Calculated properties

r²SCAN predicts that substitutional Bi on the Na site (Bi_Na) (next to 8 Na) in ordered Na0.625Li0.375 (Im-3m) (1 out of 20) has an average DOS within approximately ±0.4 eV of the Fermi level of 0.429 states/eV per atom.
r2SCAN+SOC predicts that neutral Sc on the Rh site (Sc_Rh) in ScRh2Si (I4/mmm) (calculated in a cell of 32 atoms) has an average DOS within approximately ±0.4 eV of the Fermi level of 0.377 states/eV per atom.
SevenNet-l3i5 (machine-learned potential) gives Pb substituting for Al (next to 6 Al, 4 Cu and 4 Rh) in RhCu2Al3 (P4/mmm) (1 in 12) a ΔE_sub of 2.41 eV.
HSE06 predicts that Au2GeSb (Pmmn) (remark: doubtful: it includes the strain energy of another functional's geometry) has a ΔHf of 0.08 eV atom⁻¹.
GGA-PBEsol gives a neutral vacancy on the O sublattice (V_O) (site 3 of 8) in Ti3SiO8 (Pm) (calculated in a cell of 24 atoms) a mean outward NN displacement Δr around the defect of -0.159 angstrom and a greatest distance moved by any host atom of 0.232 angstrom.
rSCAN gives substitutional Pd on the Ta site (Pd_Ta) (3-fold site) in tantalum(III) nitride (P-62m) (1 out of 18) an average DOS within approximately ±0.4 eV of the Fermi level of 0.203 states/eV per atom.
PET-MAD-S 1.6 (machine-learned potential) predicts that La4Y4Sc (I4/mmm) has a compression modulus of 33 GPa.
r²SCAN gives Pt3Si (C2/m) an average DOS within approximately ±0.4 eV of the Fermi level of 0.300 states/eV per atom.
HISS gives plumboselite (Pb3SeO5) (Cmc21) a computed electronic band gap of 3.91 eV.
r2SCAN+SOC gives the (010) face of Sc2Ru3Al (Cmmm) (6.6 Å thick) a specific surface energy of 2.08 J m-2.
SevenNet-0 (machine-learned potential) predicts that InAu3Sn3 (R-3) (remark: without LO-TO splitting) has a highest phonon wavenumber at q = 0 (without LO–TO splitting) of 130 cm^-1.
r²SCAN gives palladium monoselenide (P42/m) an average DOS within approximately ±0.4 eV of the Fermi level of 0.304 states/eV per atom.
HISS gives CdHgZn5Te7 (R3m) a computed maximum bandgap in the neighbourhood of the Fermi energy of 1.638 eV and a computed gap between the highest occupied and lowest unoccupied levels of 1.638 eV.
r²SCAN predicts that neutral interstitial S (S_i) in SrCu2GeS4 (P3221) (calculated in a cell of 24 atoms) has a greatest distance moved by any host atom of 0.390 angstrom.
HSE06 gives the (11-20) face of TaW2MoP4 (P-6m2) (4.8 Å thick) a computed electronic band gap of 0.00 eV.
r²SCAN predicts that the (100) face of MoSn5 (I4/mcm) (3.6 Å thick) has a specific surface energy of 0.84 J m-2.